First-principles data

Mn$_{3}$Rh$_{4}$Sb (I4/mmm)
functional: DFT-r2SCAN
mean interband ε2 from 800 to 2500 nm: 32

LaCo6Sn6 (P6/mmm)
functional: DFT-r2SCAN
calculated band gap: 0.00 eV

Ti$_{6}$BiN (R$\bar{3}$m)
functional: DFT-r2SCAN
interband ε2 (3 eV): 11
interband ε2 (5 eV): 8.6

Na$_{4}$NiI$_{6}$F (Cm)
functional: r2SCAN+U+rVV10
mean Bader basin volume (Na): 10.3 Å³
mean Bader basin volume (Ni): 12.8 Å³
mean Bader basin volume (I): 49.3 Å³
mean Bader basin volume (F): 19.9 Å³